First-principles data

We ran HSE06 on cesium orthoborate (space group Pbam) and found that its computed band gap is 4.0 eV.
When SrCu2GeSe4 (space group Ama2) is calculated with HSE06, the computed band gap is 1.8 eV.
We ran HSE06 on SnGeO3 (space group R-3) and found that its computed band gap is 3.7 eV.
We ran HSE06 on W2O5Cl2 (space group C2/m) and found that its computed band gap is 2.6 eV.